Task: estimate the r2SCAN+rVV10 result for HfCl₄ (space group P2/c, monoclinic) (remark: doubtful: it includes the strain energy of another functional's geometry).
Answer: heat of formation -2.17 eV/atom
Experiment gives it a formation enthalpy of -237 kcal/mol (298 K).

Task: estimate the LDA result for PdNiGeSi (space group Pmn2₁, orthorhombic).
Answer: heat of formation -0.48 eV/atom

Q: What does PET-OMAD-S (machine-learned potential) give for LiBC (space group P6₃/mmc, hexagonal)?
A: The heat of formation is -0.39 eV/atom.

Q: What does PW91 give for FePtGa₂ (space group P4/mmm, tetragonal) (remark: doubtful: it includes the strain energy of another functional's geometry)?
A: The heat of formation is -0.18 eV/atom.

Q: What does GGA-PBE give for Mn₂SiGe (space group P2₁, monoclinic)?
A: The heat of formation is -0.27 eV/atom.

Q: What does LAK give for a two-dimensional crystal of BiSbSeS₂ (remark: doubtful: it includes the strain energy of another functional's geometry)?
A: The heat of formation is -0.27 eV/atom.

Q: What does r²SCAN give for Ga₅PAs₂Sb₂ (space group R3m, rhombohedral)?
A: The heat of formation is -0.32 eV/atom.

Task: estimate the rev-vdW-DF2 result for HfZrSe2Te2 (space group P2/m) (remark: doubtful: it includes the strain energy of another functional's geometry).
Answer: heat of formation -1.14 eV/atom